Simulation summary

* AgScInAl (Pmmm): r²SCAN a 4.250 Å, lattice parameter b 4.251 Å, cell parameter along the c axis 4.285 Å, density 6.320 g/cm³, mean nearest-neighbour distance 3.005 Å, minimum first-shell coordination distance d_min of Ag 3.005 Å
* BaNi3 (R-3m), +3% biaxial strain in the (0001) plane, other dimensions held: GGA-PBEsol calculated bandgap energy 0.00 eV
* BaLaS2Cl (P4/nmm): PET-MAD-S 1.6 (machine-learned potential) c44 18.40 GPa, Poisson's ratio (Voigt–Reuss–Hill average) 0.276, polycrystalline P-wave velocity 4.007 km s⁻¹, polycrystalline transverse sound velocity 2.229 km s⁻¹, elastic-constant Debye temperature TD 239.7 K
* Sr₂Sc₂O₅ (C2/m): MACE-MPA-0 (machine-learned potential) lowest ω_opt(Γ) (< 0 if imaginary) 103.3 cm⁻¹